Simulation summary

| compound | space group | case | theory | remark | result |
|---|---|---|---|---|---|
| FeNi$_{14}$Si | P4/mmm | - | DFT-PBEsol | - | density of states N(E) averaged over approximately E$_F$ ± 0.4 eV 1.299 states/eV per atom; spin polarization ratio near the Fermi energy -45.05 %; largest atomic spin magnetic moment 2.732 Bohr magnetons |
| La$_2$Ta$_2$O$_5$Se$_2$ | I4/mmm | La$_{i}^{0}$, 33-atom supercell | DFT (r2SCAN) | doubtful: the average over energy may be far from the value at the Fermi level itself, and can even change the other way | density of states N(E) averaged over approximately E$_F$ ± 0.4 eV 0.356 states/eV per atom |
| Hf$_3$Ni$_2$Zn$_9$ | Immm | - | vdW-DF | - | density of states N(E) averaged over approximately E$_F$ ± 0.4 eV 0.483 states/eV per atom |
| V$_4$AlC$_2$P | P$\bar{6}$m2 | - | vdW-DF-cx | - | density of states N(E) averaged over approximately E$_F$ ± 0.4 eV 0.510 states/eV per atom |
| RuFr2F6 | P-3m1 | neutral francium vacancy, 27-atom supercell | DFT (r2SCAN) | - | density of states N(E) averaged over approximately E$_F$ ± 0.4 eV 0.213 states/eV per atom; spin polarization ratio near the Fermi energy -100 %; total spin magnetic moment of the cell 7 Bohr magnetons; largest atomic spin magnetic moment 1.496 Bohr magnetons |
| Ta3MoAs4P4 | Cm | - | SCAN+rVV10 | - | density of states N(E) averaged over approximately E$_F$ ± 0.4 eV 0.280 states/eV per atom |
| IrCuAl$_6$ | P4/mmm | V$_{Ir}^{0}$, 32-atom supercell | r²SCAN+rVV10 | - | density of states N(E) averaged over approximately E$_F$ ± 0.4 eV 0.347 states/eV per atom |
| Hf$_5$AlSn$_2$ | C2/c | - | optB88-vdW | - | density of states N(E) averaged over approximately E$_F$ ± 0.4 eV 0.847 states/eV per atom |